{"compound": "Mo2Re", "space_group": "I4/mmm", "method": "r2SCAN", "total magnetic moment per atom [μB/atom]": 0.00}
{"compound": "Rb3BrF", "space_group": "P3m1", "method": "rev-vdW-DF2", "total magnetic moment per atom [μB/atom]": 0.00}
{"compound": "Y2Cu2I", "space_group": "P-6m2", "method": "r2SCAN", "total magnetic moment per atom [μB/atom]": 0.00}
{"compound": "anatase-type tin dioxide", "method": "r2SCAN", "total magnetic moment per atom [μB/atom]": 0.00}
{"compound": "B2 FeRh", "space_group": "Pm-3m", "method": "PBEsol", "total magnetic moment per atom [μB/atom]": 0.00, "experimental value": "saturation moment per atom = 1.85 μB (CsCl-type, polycrystal, 52.0 at.% Rh; high-temperature ferromagnetic phase, extrapolated to 0 K, magnetization)"}
{"compound": "Tb2Mg3Si3O12", "space_group": "I41/acd", "method": "r2SCAN", "remark": "4f moments left out", "total magnetic moment per atom [μB/atom]": 0.00}
{"compound": "LiZnP", "space_group": "P-4m2", "method": "r2SCAN", "total magnetic moment per atom [μB/atom]": 0.00}
{"compound": "NaSi2P5", "space_group": "Cm", "method": "r2SCAN+rVV10", "total magnetic moment per atom [μB/atom]": 0.00}
{"compound": "RbCrSe2", "space_group": "R-3m", "method": "r2SCAN+rVV10", "remark": "the magnetic order is undecided", "total magnetic moment per atom [μB/atom]": 0.75}
{"compound": "Na2CaPdBi4", "space_group": "P4/nmm", "method": "r2SCAN+rVV10", "total magnetic moment per atom [μB/atom]": 0.00}
{"compound": "CsAuH3", "space_group": "P42/mnm", "method": "r2SCAN+rVV10", "total magnetic moment per atom [μB/atom]": 0.00}
{"compound": "Ba2MgMoO6", "space_group": "Fm-3m", "method": "HSE06", "total magnetic moment per atom [μB/atom]": 0.00}